Crystal & Space group & System & Theory & Remark & Result \\
\hline
clean Si(001)-2×1 & - & band of the bend of SiH bonded to three Si (2 modes per cell) at the reacting site after the step SiH3CH3(g) → SiH2CH3* + H* (at neighbouring atoms of two dimers in one row (bare Si and bare Ge)), 2.4 nm² cell & r2SCAN+rVV10 & the product may have lower forms & harmonic wavenumber (intensity-weighted mean) 625 cm-1; harmonic wavenumber with D in place of H 459 cm-1 \\
β-silicon nitride & P6₃/m, hexagonal & substitutional C on the N site neighboring substitutional B on the Si site, charge +2, C1 symmetry, local vibrational mode: the 3rd highest of 3 & HSE06 at r2SCAN's lattice & may lie within the host's longitudinal optical band & harmonic wavenumber 1154 cm-1 \\
amorphous SiO2 with 4.1 OH per nm² & - & band of the O-H stretch of OH bonded to Si (2 modes per cell) at the reacting site before the step O-H* + SiHCl3 → O-SiHCl2* + HCl, 1.5 nm² cell & PBEsol & such values missed their lab check in r2SCAN+rVV10; one small patch, and a learned potential made the glass & harmonic wavenumber (intensity-weighted mean) 3742 cm-1 \\
hydroxylated (-111) face of monoclinic-phase HfO₂ with singly coordinated OH at 2.3 nm⁻² and bridging OH at 2.3 nm⁻² & - & band of the symmetric C-H stretch of CH3 bonded to Si (3 modes per cell) at the reacting site after the step O-H* + SiMe3Cl → O-SiMe3* + HCl, cell area 1.3 nm² & rev-vdW-DF2 & such values missed their lab check in r2SCAN+rVV10; the product may have lower forms & harmonic wavenumber (intensity-weighted mean) 2919 cm-1 \\